DFT results

bare tungsten(110), tetrakis(dimethylamido)hafnium adsorbed on a full inhibitor layer of (tert-butyl)(dimethylamino)dimethylsilane (bound by SiMe2(tBu)(NMe2) → SiC8H20N* + ½ H2; 2.0 per nm²), slab cell with a surface area of 1.48 nm² | optB88-vdW//r2SCAN+rVV10 (remark: not checked against measurements) | E_ads of the molecule (negative = bound) -0.95 eV
amorphous HfO2 with 6.7 OH/nm², dimethylbis(methylcyclopentadienyl)hafnium adsorbed on a full inhibitor layer of acetylacetone (enol) (bound by Hacac + OH* → C5H7O2* + H2O; 3.3 per nm²), less one molecule per cell,, slab cell with a surface area of 1.19 nm² | ωB97M-V//r2SCAN+rVV10 (remark: not checked against measurements; one patch of a glass that a learned potential made) | E_ads of the molecule (negative = bound) -0.82 eV
pristine (100) surface of TiN, MoO2Cl2 adsorbed on a full inhibitor layer of butylsilane (bound by SiH3(nBu) → SiC4H11* + ½ H2; 5.6 per nm²), less one molecule per cell,, slab cell with a surface area of 1.78 nm² | rev-vdW-DF2//r2SCAN+rVV10 (remark: not checked against measurements; it binds more strongly between the inhibitors) | E_ads of the molecule (negative = bound) -0.41 eV
bare Ru(0001), bis(cyclopentadienyl)dimethylhafnium adsorbed on a full inhibitor layer of aniline (bound by aniline → C6H6N* + ½ H2; 1.9 per nm²), 1.57 nm² cell | optB88-vdW//r2SCAN+rVV10 (remark: not checked against measurements) | E_ads of the molecule (negative = bound) -0.93 eV